We ran r²SCAN on trigonal Hf4CN3 [P-3m1, no. 164] and found that its formation energy is -1.63 eV/atom.
We ran r2SCAN+rVV10 on monoclinic Ga2AlAsS3 [Cm, no. 8] (remark: doubtful: it includes the strain energy of another functional's geometry) and found that its formation energy is -0.84 eV/atom.
We ran HSE on triclinic CdGa2S3Se [P1, no. 1] and found that its formation energy is -0.80 eV/atom.
When hexagonal RuPt [P-6m2, no. 187] is calculated with r²SCAN, the formation energy is 0.13 eV/atom.
When triclinic CuHg2GaSeS3 [P1, no. 1] is calculated with GGA-PBEsol, the formation energy is -0.39 eV/atom.
When monoclinic SbS2 [C2/m, no. 12] is calculated with MS1 (remark: doubtful: it includes the strain energy of another functional's geometry), the formation energy is -0.16 eV/atom.
We ran SevenNet-l3i5 (machine-learned potential) on orthorhombic Ti4CN3 [Amm2, no. 38] and found that its formation energy is -1.15 eV/atom.
We ran DFT-LDA on trigonal ordered Sn0.125Si0.375Ge0.5 [P3m1, no. 156] and found that its formation energy is 0.07 eV/atom.
We ran BEEF-vdW on RuW3CN3 [P-6m2] and found that its formation energy is 0.11 eV/atom.
When tetragonal Rb2Ca2H4ClF [I4/mmm, no. 139] is calculated with r2SCAN+SOC, the formation energy is -1.36 eV/atom.
We ran r²SCAN on orthorhombic Ti2CuAl [Amm2, no. 38] and found that its formation energy is -0.22 eV/atom.
When orthorhombic PdPt5Ag2 [Immm, no. 71] is calculated with r²SCAN, the formation energy is -0.03 eV/atom.
When P2Se [P21/m] is calculated with PET-MAD-S 1.6+D3(BJ) (machine-learned potential), the formation energy is -0.01 eV/atom.
When Rb2MgGeTe4 [I-42m] is calculated with r²SCAN, the formation energy is -0.87 eV/atom.
When orthorhombic Sc2GaP [Cmcm, no. 63] is calculated with BEEF-vdW, the formation energy is -1.03 eV/atom.
When La3SnN [Imm2] is calculated with r²SCAN, the formation energy is -1.03 eV/atom.
When LaCu4Zn2 [I4/mmm] is calculated with r²SCAN, the formation energy is -0.20 eV/atom.
We ran HSE on orthorhombic Y2AgGa [Amm2, no. 38] and found that its formation energy is -0.51 eV/atom.
We ran r²SCAN on hexagonal Ag4Pt2GaGe [P-6m2, no. 187] and found that its formation energy is -0.14 eV/atom.
When YHfN2 [R-3m] is calculated with HSE, the formation energy is -1.86 eV/atom.
When tetragonal BaMgInSn2 [I-4m2, no. 119] is calculated with HSE, the formation energy is -0.46 eV/atom.
When rhombohedral Cs2SnTeO6 [R3, no. 146] is calculated with r2SCAN+D3(BJ) (remark: doubtful: it includes the strain energy of another functional's geometry), the formation energy is -1.64 eV/atom.
We ran rVV10 on trigonal NbMoSe3Te [P3m1, no. 156] and found that its formation energy is -0.55 eV/atom.
When orthorhombic AgAsSe [Pnma, no. 62] is calculated with HSE (remark: doubtful: it includes the strain energy of another functional's geometry), the formation energy is -0.13 eV/atom.
When rhombohedral Au2In3Ag [R3m, no. 160] is calculated with GGA-PBEsol, the formation energy is -0.17 eV/atom.
We ran r2SCAN+D3(BJ) on trigonal HfPtS2Se2 [P3m1, no. 156] and found that its formation energy is -1.09 eV/atom.
We ran HSE on TaSe2F [Imma] (remark: doubtful: it includes the strain energy of another functional's geometry) and found that its formation energy is -1.12 eV/atom.
When tetragonal Mg5Au [P4/mmm, no. 123] is calculated with HSE, the formation energy is -0.19 eV/atom.
When tetragonal YCu4Zn2 [I4/mmm, no. 139] is calculated with GAM, the formation energy is -0.13 eV/atom.
When hexagonal LaGaGe [P6/mmm, no. 191] is calculated with HSE (remark: doubtful: it includes the strain energy of another functional's geometry), the formation energy is -0.81 eV/atom.
When hexagonal TiAgAl2 [P-6m2, no. 187] is calculated with PET-OMAD-S (machine-learned potential), the formation energy is -0.22 eV/atom.
When rhombohedral KTlBa2Br6 [R3, no. 146] is calculated with HSE, the formation energy is -2.05 eV/atom.